Within r2SCAN meta-GGA, NbCr2Ni9 (P4/mmm, tetragonal) is found to have a magnetic polarization J of 0.47 T and a spin polarization at EF of 89 %.
Within r²SCAN+rVV10, CoAuSb6 (C2/m, monoclinic) is found to have a magnetic polarization J of 0.037 T and a spin polarization at EF of 12 %.
Mn(O2)F4 (P-1, triclinic) was studied in r²SCAN+rVV10, where its magnetic polarization J equals 0.66 T and its spin polarization at EF equals 100 %.
Within r²SCAN+rVV10, Cs2NaGdI6 (Fm-3m, cubic) is found to have a magnetic polarization J of 0.18 T.
Co2AsP (P21/m, monoclinic) was studied in r2SCAN meta-GGA, where its magnetic polarization J equals 0.15 T and its spin polarization at EF equals 48 %.
Within r²SCAN+rVV10, Tl2HgNpCl6 (R3, rhombohedral) is found to have a magnetic polarization J of 0.099 T.
RaFeF6 (C2/m) was studied in r²SCAN+U, where its magnetic polarization J equals 0.39 T.
Within r²SCAN+U, CuMnNp2O8 (P-1, triclinic) is found to have a magnetic polarization J of 0.078 T.
Within r2SCAN meta-GGA, Sr5Zn2Al (I4/mcm, tetragonal) is found to have a magnetic polarization J of 0.013 T and a spin polarization at EF of 29 %.
Sr12Ga6Al (Im-3, cubic) was studied in r2SCAN meta-GGA, where its magnetic polarization J equals 0.059 T and its spin polarization at EF equals 49 %.
C14H28MnN6O4S2 (P-1) was studied in r²SCAN+rVV10, where its magnetic polarization J equals 0.11 T.
Within r2SCAN meta-GGA, Ni2PdGa (P4/mmm, tetragonal) is found to have a magnetic polarization J of 0.22 T and a spin polarization at EF of -63 %.
Within r²SCAN+U, CuNi2GeO6 (R3, rhombohedral) is found to have a magnetic polarization J of 0.12 T and a spin polarization at EF of 100 %.
Fe5Rh4Pd (P4/mmm, tetragonal) was studied in r2SCAN meta-GGA, where its magnetic polarization J equals 1.82 T and its spin polarization at EF equals -83 %.
Within r2SCAN meta-GGA, Fe2Ni8Ir (C2/m) is found to have a magnetic polarization J of 1.18 T and a spin polarization at EF of -65 %.
Within r²SCAN+rVV10, Fr3CuCl5 (I4/mcm, tetragonal) is found to have a magnetic polarization J of 0.038 T.
Within r2SCAN meta-GGA, LaFeCo3B (P6/mmm, hexagonal) is found to have a magnetic polarization J of 0.74 T and a spin polarization at EF of -58 %.
Within r2SCAN meta-GGA, La3EuZr4O14 (R-3m, rhombohedral) is found to have a magnetic polarization J of 0.22 T.
C6H8CoO4 (C2/c, monoclinic) was studied in r²SCAN+rVV10, where its magnetic polarization J equals 0.21 T.
Within r2SCAN meta-GGA, La6Sn2Si (Amm2, orthorhombic) is found to have a magnetic polarization J of 0.035 T and a spin polarization at EF of 22 %.
IrSe2Br12 (C2/m, monoclinic) was studied in r²SCAN+rVV10, where its magnetic polarization J equals 0.026 T.
ThMn12-type YFe12 was studied in r2SCAN meta-GGA, where its magnetic polarization J equals 2.07 T and its spin polarization at EF equals -57 %.
Within r2SCAN meta-GGA, Ni8Cu (I4/mmm) is found to have a magnetic polarization J of 0.69 T and a spin polarization at EF of -79 %.
La4RhAsTe2 (P2/m, monoclinic) was studied in r²SCAN+rVV10, where its magnetic polarization J equals 0.019 T and its spin polarization at EF equals 14 %.
Within r2SCAN meta-GGA, TaMn2Pt (P4/mmm) is found to have a magnetic polarization J of 0.98 T and a spin polarization at EF of -70 %.
Within r²SCAN+rVV10, C12H16Br2N4NiO4 (P21/c, monoclinic) is found to have a magnetic polarization J of 0.058 T.
YFeRuB2 (I-4m2, tetragonal) was studied in r2SCAN meta-GGA, where its magnetic polarization J equals 0.37 T and its spin polarization at EF equals -27 %.
ScTi2 (Pmmn, orthorhombic) was studied in r2SCAN meta-GGA, where its magnetic polarization J equals 0.041 T and its spin polarization at EF equals 4 %.
Ra4LaMn3O12 (R-3m, rhombohedral) was studied in r²SCAN+U, where its magnetic polarization J equals 0.31 T and its spin polarization at EF equals 94 %.
Within r²SCAN+U, Cu4O(PO4)2 (Pnma) is found to have a magnetic polarization J of 0.068 T.
Within r²SCAN+U, CuMnTeO6 (P42nm, tetragonal) is found to have a magnetic polarization J of 0.25 T and a spin polarization at EF of 100 %.
Within r²SCAN+rVV10, Cs2CrPu2Se6 (C2/m) is found to have a magnetic polarization J of 0.39 T and a spin polarization at EF of 100 %.